Si3Ge (P-4m2) with Bi on 4.17% of the Si sites (1.5×10²¹ cm⁻³), ordered alloy, periodic array of neutral dopants, site beside 2 Si and 2 Ge, at the undoped r2SCAN lattice, site symmetry mm2, no spin-orbit coupling by r2SCAN (remark: not checked against measurements; another form is close in energy, and other methods may prefer it; the sampled k-points may miss some valleys) → EF relative to the CB edge 0.451 eV
an isolated pair of neutral Be and Al atoms, lowest electronic state found, relative to the separate atoms by scalar-relativistic LDA (remark: not checked against measurements) → pair potential V(r) at r = 0.25 Å 854.4 eV, pair potential V(r) at r = 0.3 Å 609.2 eV, pair potential V(r) at r = 0.35 Å 443.3 eV, pair potential V(r) at r = 0.4 Å 325.9 eV, pair potential V(r) at r = 0.45 Å 241.8 eV, pair potential V(r) at r = 0.5 Å 181.3 eV
attack of HCl(aq) that breaks the Si–N bond of Si(NH2)2F-NHSiH3 (a cluster representing silicon nitride), extra explicit H2O: 3, etchant: 1 mol/L, preassociated, mechanism: associative by DLPNO-CCSD(T)/CBS//B3LYP-D4 plus ωB97M-V/SMD solvation (remark: this method missed its lab check; probably overstates the barrier, as another protonated group would leave first; ωB97M-V's Si-N barriers are far below those from measured etch rates) → Δ‡G at 25 °C (greatest increase from the reactants or any preceding local minimum, counting those off the path) 118.1 kJ mol⁻¹, common logarithm of the transition-state theory (TST) rate per bond per second with 1 molar pre-associated etchant at 25 °C -7.9
non-crystalline In-Zn oxide of metal composition In:Zn = 5:1, In atom (with a share of the trapped electrons; neighbours O at 2.12, 2.16 and 2.19 Å; nearest metal Zn at 2.78 Å; 2.99 Å from the defect) at interstitial H (charge -1; as a hydroxyl; nearest metals Zn at 2.5 Å, In at 2.6 Å, In at 2.8 Å, In at 2.9 Å and In at 2.9 Å) by r2SCAN (remark: such values missed their lab check, which had only other elements; a learned potential made the glass; it may ionize in a larger cell; metals trap two of the electrons, and in HSE06 such forms are almost never as stable as charge +1; includes a lasting rearrangement of the glass) → QCC C_Q for In-115 -254 MHz, η (EFG) 0.13
the gas-phase dissociative ionization e⁻ + Mo(iPrCp)2H2 → Mo(iPrCp)H2⁺ (rearranged) + iPrCp + 2 e⁻ by ωB97M-V//ωB97X-D3(BJ) (remark: not checked against measurements) → thermodynamic threshold energy at 0 K 11.28 eV
Pb on S's site in free-standing monolayer 2H-WS2 by rev-vdW-DF2 → most stable charge state for EF at midgap 0.00 e
perovskite-structured GdScO3, pseudomorphic (001) layer, equibiaxial strain -1%, crystal symmetry P21/m, pseudocubic axis convention a ≤ b by LDA (remark: not checked against measurements) → lattice constant a 3.865 Å, unit-cell edge length b 3.865 Å, c lattice parameter 3.944 Å, V/Z 58.83 Å3, average cation–anion–cation bond angle between linked octahedra 141.2 degrees, maximum lattice angle deviation from 90° 3.0 degrees
zinc-blende GaAs, Va_Ga–Sn_Ga center, charge -2, atom: As with 3 Ga at 2.41 to 2.43 Å, 2.2 Å from the defect by PBEsol ΔSCF on r2SCAN geometries (remark: such values missed their lab check; one k-point can split like atoms by about 0.3 eV) → As 3d core-level shift (CLS) referenced to the ideal bulk crystal -1.01 eV
bare W(110) slab, reaction MoCl5 → MoCl4* + Cl* at a full inhibitor layer of diethyl sulfide (bound by Et2S → C2H5S* + C2H5*; 2.7 per nm²), 1.48 nm² supercell, gas pressure 10 Pa by transition-state theory on optB88-vdW//r2SCAN+rVV10 (remark: not checked against measurements; from a constrained structure, not a true saddle; the inhibitors move aside, over an unknown barrier; with estimated vibrations) → Arrhenius activation energy Ea with the adsorbed state as initial state, T = 400 °C 0.96 eV, log10[k(400 °C)/s⁻¹] for the adsorbed precursor state reacting 6.0, log10 of the rate constant of the reverse reaction in s⁻¹ at 400 °C 11.8, log10 of the forward turnover frequency in s⁻¹ at 400 °C, neglecting the reverse reaction 4.1
low-density non-crystalline InGaZnO4 (mass density 5.53 g/cm³), Ga atom (bonded to 4 O at 1.80 to 1.88 Å), quenched structure 1, no defects by r2SCAN (remark: such values missed their lab check; a learned potential made the glass) → ⁷¹Ga NMR quadrupolar coupling parameter C_Q -10.4 MHz, η (EFG) 0.54
O vacancy in amorphous In–Ga–Zn–O with a cation ratio In:Ga:Zn of 1:3:6, simulation cell of 154 atoms, sample ID 3, Fermi level at the conduction band bottom, energies vs. ½O2 by DD-PBE0 (remark: a learned potential made the glass; not checked against measurements; the highest saddle's energy is only estimated) → E_f + Em (lowest formation energy, long-range migration barrier), q = +2 5.47 eV
atomic Cl adsorbed on fluorinated monoclinic HfO2(001), with 7.6 bridging F per nm², θ = 0.95 nm⁻² by RPBE-D3//r2SCAN+rVV10 (remark: not checked against measurements; one of several forms of this termination; the surface is metastable, as it has a lower form) → energy of adsorption, negative when adsorption is favorable -0.96 eV, E_ads (vs. ½ Cl2) 0.34 eV
3C-SiC in F-43m, Al on C's site, charge +1, 2 unpaired electrons, no free-carrier scattering, 1e20 defects/cm³ by r2SCAN + T-matrix and Boltzmann transport (remark: this method missed its lab check on dopants that give free carriers; the defect's scattering is probably a little low; leaves out scattering by the defect's spin or reorientation; may not be converged in the phonon mesh; rough, as its electronic state depends on the k-points) → phonon thermal conductivity at 300 K with mean free paths limited to 20 nm by boundary scattering 25.7 W/(m·K), phonon thermal conductivity at 300 K with mean free paths limited to 100 nm by boundary scattering 50.0 W/(m·K), phonon thermal conductivity at 300 K with mean free paths limited to 1000 nm by boundary scattering 79.8 W/(m·K)
step MoCl4* + H* → MoCl3* + HCl* on Mo(110) with a preadsorbed H coverage of 10.7 nm⁻², supercell area of 1.12 nm² by harmonic transition-state theory on r2SCAN+rVV10//rev-vdW-DF2 (remark: the same calculation in rev-vdW-DF2 missed its lab check on clean surfaces' barriers; it may split as it lands; the barrier may be too high, as the path starts above the reactants' lowest state; only an estimate, as no saddle converged; may be too fast, as any rise to the separated fragments isn't counted) → log10 of the forward rate coefficient in s⁻¹ per surface site at 200 °C, for unit coverages of the reactants -16.1, log10 of the forward rate coefficient in s⁻¹ per surface site at 300 °C, for unit coverages of the reactants -10.9, log10 of the forward rate coefficient in s⁻¹ per surface site at 400 °C, for unit coverages of the reactants -7.2
bare Cu(111), tetrakis(dimethylamido)hafnium adsorbed on a full inhibitor layer of ethanethiol (bound by EtSH → C2H5S* + ½ H2; 6.1 per nm²), less one molecule per cell,, 1.48 nm² cell by rev-vdW-DF2//r2SCAN+rVV10 (remark: not checked against measurements) → E_ads of the molecule (negative = bound) -0.63 eV
Ir/Ru(0001) surface alloy with 0.25 ML Ir in the top layer by PBEsol (remark: the added element's arrangement is assumed) → vacuum work function 5.29 eV
β-Si3N4 in P6_3/m, C_N–B_Si center, charge -1, spin 1/2, on the N site with 3 Si at a mean 1.73 Å, about Cs symmetry, nucleus: B with 3 N at 1.62 Å and 1 C at 1.64 Å, part of the defect, 1.64 Å from the atom with the most spin by HSE06 (remark: in a test radical the isotropic part was over 25% off the all-electron value) → principal ¹¹B hyperfine coupling constant of smallest magnitude -21.8 MHz, boron-11 HFC principal value (second largest in magnitude) -25.3 MHz, ¹¹B hyperfine tensor eigenvalue of largest magnitude -27.0 MHz, core-polarization contribution to the ¹¹B isotropic hyperfine coupling constant 1.99 MHz
additional indium atom in an amorphous Si-rich SiN:H matrix with 13 atomic percent hydrogen, charge state 0, averaged over the lowest-energy site in each cell by HSE06 on r2SCAN geometries (remark: not checked against measurements; the glass is a bond-switching model; charge or spin leaves the guest in some cells) → solution energy (atomic In reference) -0.38 eV
otherwise H-terminated Si(001)-(2×1), reaction I* + H* → HI(g) (recombinative desorption) at neighbouring atoms of two dimers in one row (Ge-I and Ge-H), 2.36 nm² supercell by HSE06-D3(BJ)//r2SCAN+rVV10 (remark: not checked against measurements) → ΔE to the non-interacting products (reaction energy) 2.85 eV
wurtzite GaN in P63mc, P on N's site next to interstitial F, charge 0, spin 1/2, about Cs symmetry, nucleus: Ga with 3 N at 1.94 Å and 1 P at 2.25 Å, 2.25 Å from the atom with the most spin, mean of 2 alike by HSE06 (remark: this charge is never the stable one) → ⁶⁹Ga nuclear quadrupole coupling eQV_zz/h 9.79 MHz, quadrupole asymmetry parameter 0.14, local spin population from Voronoi analysis 0.006 electrons, spin-up minus spin-down p occupation in the atom's PAW sphere 0.001 electrons, integrated d spin density inside the atomic PAW sphere 0.003 electrons
α-cristobalite SiO2(101) with 4.9 Si-H per nm², etch step (*O)3SiH + HF(g) + HF(g) → (*O)2SiHF + *OH + HF(g) (HF breaking the Si-O back bond, with a second HF as the proton's relay), 1.63 nm² cell by HSE06-D3(BJ)//r2SCAN+rVV10 with a ωB97M-V cluster correction (remark: not checked against measurements) → coadsorption energy E_coads of both reactant molecules (negative = bound) -0.63 eV, ΔE (separated reactants → separated products) 0.09 eV, relative energy of the adsorbed product state (separated reactants = 0) -0.24 eV
MgAl2O4 in non-crystalline form, reaction Al-O + H2O → Al-OH + H-O of one molecule with one Al-O bond, one typical scissile bond of 1.91 Å, first coordination shell of the attacked Al: 6 O, of the leaving O: 3 Al, 1 Mg at 91°, 95° and 166° from the bond by r2SCAN on r2SCAN+rVV10 geometries (remark: the same calculation in r2SCAN+rVV10 missed its lab check on reaction energies; a learned potential made the glass; other bonds change too; the search is unsure in glasses with a metal) → E(product) − E(empty glass) − E(free molecule) 0.09 eV
polar orthorhombic (Pca2_1) Hf0.5Zr0.5O2, La on 3.12% of cation sites, Ga on 3.12% of cation sites, compensating O vacancies on 1.56% of O sites, cell relaxed to zero stress, single Hf15Zr15LaGaO63 SQS, all units switched together through Pbcm, oxygen penetrating the cation planes by r2SCAN (remark: the same calculation in r2SCAN+rVV10 missed its lab check; real films switch at far lower fields) → homogeneous-switching coercive field from the path's steepest slope, forward 16.6 MV/cm, theoretical intrinsic coercivity from the steepest slope of the polarization-reversal path, backward 16.0 MV/cm
CHNH adspecies on the Si termination of Mo5Si3(110) by optB88-vdW//rev-vdW-DF2 (remark: the same calculation in rev-vdW-DF2 missed its lab check) → formation energy E_f with respect to gaseous CH4, NH3 and H2 0.86 eV